DFT results

## corundum (Al2O3), defect pair of an aluminum-site vacancy and a substitutional hafnium impurity at the aluminum site, charge -1, spin 1/2, about C1 symmetry, nucleus: Al with 6 O at 1.85 to 1.94 Å, 1.89 Å from the atom with the most spin
HSE06 hybrid DFT results
remark: the isotropic part lacks core polarization
a_iso(²⁷Al): -19.4 MHz
²⁷Al anisotropic hyperfine constant b (A∥ = a + 2b): 1.11 MHz

## reaction Al(N(CH3)2)3Cl* → Al(N(CH3)2)2Cl* + N(CH3)2* on Al/Cu-terminated θ-CuAl2(101)
harmonic transition-state theory on rev-vdW-DF2 results
remark: this method missed its lab check on barriers; the surface itself rearranges; the barrier may be too low, as DFT didn't follow the whole path
log10 of the forward rate coefficient in s⁻¹ at 200 °C: 11.6
log10 of the forward rate coefficient in s⁻¹ at 300 °C: 11.9
log10 of the forward rate coefficient in s⁻¹ at 400 °C: 12.0
log10 kb (s⁻¹ per site, unit coverages) at 300 °C: 6.1

## alpha-quartz SiO2 [P3_221], defect pair of a substitutional phosphorus impurity at the silicon site and a substitutional boron impurity at the silicon site, spin magnetic moments of 1 and 0 μB in charge states -1 and -2, respectively, metastable in charge state -1
HSE06 hybrid DFT results
remark: one charge is never the lowest (negative U); the pair isn't bound at some charges; such values missed their lab check
E_rel (q = -1, from the q = -2 geometry): 2.93 eV
E_rel (q = -2, from the q = -1 geometry): 2.82 eV

## (001)-oriented polar orthorhombic HfO2 (space group Pca2_1) between short-circuited (110)-oriented molybdenum electrodes, 8 cation planes thick, bcc Mo strained to fit the film, abrupt single-domain model, polarization counted from cubic fluorite, with 1 O added for each outermost cation at its top interface, polarized away from the top interface, planes counted from the interface that the polarization points away from
r²SCAN+rVV10 results
remark: not checked against measurements
out-of-plane polar displacement of cations relative to anions in cation layer 7: 0.30 Å

## water attack on the Si-O bond of Si(CH2SiH3)(OH)2-OSiH3 that cleaves it with H3PO4 assistance, in aqueous solution (cluster model of a low-k dielectric or silane monolayer), 3 additional explicit waters, etchant concentration 1 mol/L, associative mechanism, alternative to the lowest-energy path located
ωB97M-V/SMD//B3LYP-D4 results
remark: this method missed its lab check
Gibbs energy of activation at 25 °C taken as the largest increase from the reactants or any preceding minimum: 99.9 kJ mol⁻¹

## In-Ga-O in the amorphous phase (In:Ga at. ratio 2:1), O atom (neighbours Ga at 1.85 Å (which has 4 O), In at 2.08 Å (5 O), In at 2.31 Å (5 O); 2.19 Å from the defect) at an O vacancy (charge +2; the missing O was bonded to 2 In and 2 Ga; nearest metals In at 2.1 Å, Ga at 2.2 Å, In at 2.2 Å, Ga at 2.5 Å and Ga at 3.7 Å), 1 eV line broadening, absolute energy scale set by the measured peak of ZnO
r²SCAN with a full core hole results
remark: not checked against measurements; a learned potential made the glass
absolute height of the 1st of 3 peaks in the oxygen K-edge absorption spectrum: 0.91 Mb
X-ray absorption cross-section σ at the 2nd of 3 O K-edge peaks: 0.81 Mb
absolute height of the 3rd of 3 oxygen K-edge absorption peaks: 0.36 Mb

## gas-phase adduct of Ta(CH3)3Cl2 with HI preceding protonolysis to Ta(CH3)2Cl2I and CH4, multiplicity = 1
PW6B95-D3(BJ)//ωB97X-D3(BJ) results
remark: not checked against measurements
ΔH_298 with respect to the isolated reactants: -11.2 kJ mol⁻¹

## In1 P1 [F-43m], substitutional O on the P site at the In-core 30° Shockley partial, Burgers vector 1/6⟨112⟩, line along ⟨110⟩, glide plane (111), core structure: glide set, with its core atoms paired along the line, one defect per 16.7 Å of line
HSE06 on r²SCAN geometries results
remark: not checked against measurements
stable q (core site, EF 65% of the way from VBM to CBM): 1 e
stable q (bulk site, EF 65% of the way from VBM to CBM): 1 e
(+1/0) transition level above the bulk valence band maximum for the defect in bulk material: 1.14 eV